Ru5Ni3 (11-20) surface (space group P-6m2, #187), 5.3 Å thin film by r²SCAN -> work function 4.41 eV
Co3PdNi2 (11-20) surface (space group P-6m2, #187), 6.3 Å thin film by PBEsol -> work function 4.65 eV
CaY2Pd (110) surface (space group P4/mmm, #123), 7.5 Å thin film by r²SCAN -> work function 2.94 eV
Ru3B (110) surface (space group Cmcm, #63), 10.6 Å thin film by optB88-vdW -> work function 4.75 eV
CaRuCuSi2, (100)-cut slab, thickness ~8 Å, La replacing the outermost Ca atoms by LDA -> work function 3.94 eV
ScIn2N3 (10-10) surface (space group P-3m1, #164), 11.3 Å thin film by HSE06 -> work function 5.00 eV
Sr3Ga4 (100) surface (space group Immm, #71), 10.7 Å thin film by WC -> work function 2.45 eV
VPt4 (space group I4/m), (110) surface, 4.3 Å film by AM05 -> work function 5.16 eV
Ti2Pt3 (001) surface (space group Cmcm, #63), 9.2 Å thin film by HSE12 -> work function 4.58 eV
La2Fe3 (space group P-3m1), (10-10) surface, 3.5 Å film by r²SCAN -> work function 3.31 eV
RuRh2Co2Al5 (010) surface (space group Cm, #8), 8.2 Å thin film by PBEsol -> work function 4.88 eV
CuFeSb (11-20) surface (space group R3m, #160), 4.1 Å thin film by PBEsol -> work function 4.40 eV
CaPd2In7 (space group I4/mmm), (100) surface, 6.9 Å film by r²SCAN -> work function 3.97 eV
LaPdSb2 (100) surface (space group P4/nmm, #129), 6.7 Å thin film by HSEsol -> work function 4.03 eV
MnAl5 (space group P6322), (10-10) surface, 12.4 Å film by OFR2 (remark: doubtful) -> work function 4.08 eV
ScAuCuGa (110) surface (space group F-43m, #216), 11.2 Å thin film by EV93 -> work function 3.49 eV
MnGeSe4 (space group P2/m), sheet, 2 layers by HSE06 -> work function 5.69 eV
Ba4SrAu5 (space group P4/mmm), (110) surface, 8.3 Å film by HSE06 -> work function 2.42 eV
Nb2VAu2 (001) surface (space group I4/mmm, #139), 15.2 Å thin film by HSE06 -> work function 4.76 eV
ScHf2Rh4Zn (10-10) surface (space group R-3m, #166), 5.2 Å thin film by r²SCAN -> work function 3.80 eV
Ti2MoCu (110) surface (space group P4/mmm, #123), 6.7 Å thin film by HSE06 -> work function 4.39 eV
ScTiCu4Al2 (110) surface (space group I4_1/amd, #141), 10.7 Å thin film by r²SCAN -> work function 4.21 eV
Pt5NiGeSi2 (space group I-4m2), (100) surface, 5.8 Å film by r²SCAN (remark: doubtful: the cell's symmetry or starting geometry may have kept it from a lower structure) -> work function 4.99 eV
W2Si (010) surface (space group Fddd, #70), 8.4 Å thin film by HSE06 -> work function 4.26 eV